First-principles data

harmonic transition-state theory on r2SCAN+rVV10//rev-vdW-DF2 gives the surface reaction of adsorbed Al(CH<sub>3</sub>)<sub>2</sub>ClI with adsorbed Cu, giving adsorbed Al(CH<sub>3</sub>)ClI and Cu(CH<sub>3</sub>), on the mixed Al/Cu-terminated (101) face of θ-CuAl<sub>2</sub> (remark: the same calculation in rev-vdW-DF2 missed its lab check on barriers) a log₁₀(k<sub>1</sub>/s⁻¹), forward step, per site with θ = 1 for each adsorbed reactant, T = 200 °C of -1.8, a log₁₀(k<sub>1</sub>/s⁻¹), forward step, per site with θ = 1 for each adsorbed reactant, T = 300 °C of 0.6, a log₁₀(k<sub>1</sub>/s⁻¹), forward step, per site with θ = 1 for each adsorbed reactant, T = 400 °C of 2.3 and a base-10 logarithm of the per-site reverse rate constant in s⁻¹ at 300 °C and unit coverages of -1.7.

harmonic transition-state theory on rev-vdW-DF2 predicts that the reaction Ir(C2H4)2(acac)* + O* → Ir(CH3C(O)CC(CH3)O)(C2H4)2* + OH* on Ir(211) precovered with 7.7 O per nm² (1.82 nm² cell, acac: acetylacetonate) (remark: this method missed its lab check on clean surfaces' barriers; the barrier may be too high, as the path starts above the reactants' lowest state; may be too fast, as any rise to the separated fragments isn't counted) has a log₁₀(k<sub>1</sub>/s⁻¹), forward step, per site with θ = 1 for each adsorbed reactant, T = 200 °C of -12.3, a log₁₀(k<sub>1</sub>/s⁻¹), forward step, per site with θ = 1 for each adsorbed reactant, T = 300 °C of -8.0 and a log₁₀(k<sub>1</sub>/s⁻¹), forward step, per site with θ = 1 for each adsorbed reactant, T = 400 °C of -5.0.

harmonic transition-state theory on r2SCAN+rVV10//rev-vdW-DF2 predicts that C<sub>6</sub>H<sub>6</sub>* → CHCHCHCHCHCH* over the Rh(100) slab (remark: the same calculation in rev-vdW-DF2 missed its lab check on barriers) has a log₁₀ of the forward rate constant k<sub>f</sub> (s⁻¹) at 200 °C of -3.8, a log₁₀ of the forward rate constant k<sub>f</sub> (s⁻¹) at 300 °C of -0.9, a log₁₀ of the forward rate constant k<sub>f</sub> (s⁻¹) at 400 °C of 1.1, a 300 °C reverse rate constant, log10(k/s⁻¹) of 5.0 and a log10 of the reaction probability per gas-surface collision at 300 °C of 0.0.

harmonic transition-state theory on RPBE//rev-vdW-DF2 gives the Ru(acac)3* + H* → Ru(acac)2* + Hacac* step on ruthenium (10-11) (Hacac: acetylacetone (enol), acac: acetylacetonate) (remark: close to its periodic image, so may depend on the cell's size; the saddle is only one stage's, and another may be higher; the barrier may be far too high, as the path may not begin at the reactant's lowest pose; DFT didn't follow the whole path) a log₁₀(k<sub>1</sub>/s⁻¹), forward step, per site with θ = 1 for each adsorbed reactant, T = 200 °C of -2.0 and a log₁₀(k<sub>1</sub>/s⁻¹), forward step, per site with θ = 1 for each adsorbed reactant, T = 300 °C of 0.7.